Simulation summary

HSE06 run on wurtzite gallium(III) nitride [P63mc], indium-vacancy pair (In_Ga–Vac_Ga), charge 0, spin 3/2, about Cs symmetry, nucleus: Ga with 4 N at 1.92 to 1.95 Å, 5.2 Å from the atom with the most spin, mean of 2 alike (remark: the isotropic part lacks core polarization) finished: principal value of A(⁶⁹Ga) closest to zero = -32.2 MHz, gallium-69 hyperfine parameter along the principal axis of second-strongest coupling = -32.8 MHz, gallium-69 hyperfine parameter along the principal axis of strongest coupling = -33.3 MHz
HSE06 run on beta-Ga2O3 [C2/m], S on O's site next to a vacancy of Ga, charge 0, spin 1/2, on the Ga site with 4 O at a mean 1.84 Å and the O site with 3 Ga at a mean 1.87 Å, about C1 symmetry, nucleus: Ga with 6 O at 1.92 to 2.13 Å, 3.63 Å from the atom with the most spin (remark: a lower, rearranged state exists; the isotropic part lacks core polarization) finished: principal value of A(⁶⁹Ga) closest to zero = -18.8 MHz, gallium-69 hyperfine parameter along the principal axis of second-strongest coupling = -21.1 MHz, gallium-69 hyperfine parameter along the principal axis of strongest coupling = -21.8 MHz
HSE06 run on zinc-blende gallium(III) arsenide [F-43m], gallium-nitrogen pair (Ga_As–N_As), charge -1, spin 1/2, about C1 symmetry, nucleus: Ga with 1 Ga at 2.45 Å and 3 As at 2.47 to 2.50 Å, 2.45 Å from the atom with the most spin (remark: the isotropic part lacks core polarization) finished: principal value of A(⁶⁹Ga) closest to zero = 217 MHz, gallium-69 hyperfine parameter along the principal axis of second-strongest coupling = 222 MHz, gallium-69 hyperfine parameter along the principal axis of strongest coupling = 279 MHz